DFT results

In2Ga3AlAs6 in P2, neutral In vacancy, 24-atom cell, from the pure elements by PBEsol (remark: doubtful: it relaxed to a cell whose proportions differ from the given one's by over 8%) => defect formation energy 3.16 eV
MgRh4Al3 in P4/mmm, neutral Mg vacancy defect, vs. pure elements, 32 atoms/cell by PET-OMAD-S (machine-learned potential) => defect formation energy 2.35 eV
MgY2HfO6 in P21/c, neutral Y vacancy defect, vs. pure elements, 40 atoms/cell by PBEsol => defect formation energy 13.00 eV
Pt4PdS8 in R-3m, neutral Pd interstitial, vs. pure elements, 26 atoms/cell by PET-OMAD-S (machine-learned potential) => defect formation energy -0.55 eV